| Compound | Space group | Case | Theory | Energy relative to the unstrained cell [meV/atom] | Mean in-plane stress, positive in tension [GPa] |
|---|---|---|---|---|---|
| TaNb3P4 | Pmm2 | -1.2% biaxial strain in the (010) plane | MACE-MPA-0 (machine-learned potential) | 5.415 | -4.768 |
| O6 Pb2 Sn1 Ti1 | Pmm2, #25 | +0.75% biaxial strain parallel to (001) | SevenNet-l3i5 (machine-learned potential) | 0.860 | 1.377 |